First-principles data

crystal	system	method	remark	bond dissociation energy at 0 K [eV]
gas-phase dissociation SiMe3(CH2tBu) → SiMe2(CH2tBu) + CH3	-	PBE0-D3(BJ)//ωB97X-D3(BJ)	not checked against measurements	3.71
gas-phase dissociation Rh(thd)(CO) → Rh(thd) + CO	thd: 2,2,6,6-tetramethyl-3,5-heptanedionato	B2GP-PLYP-D3(BJ)//ωB97X-D3(BJ)	not checked against measurements; a ground state's spin is unsure	2.55
unimolecular decomposition of GeClBr(g) to GeBr(g) and Cl(g)	-	PBE0-D3(BJ)//ωB97X-D3(BJ)	not checked against measurements	4.02
unimolecular decomposition of TiF$_2$(g) to TiF(g) and F(g)	-	CCSD(T)//ωB97X-D3(BJ)	not checked against measurements	6.58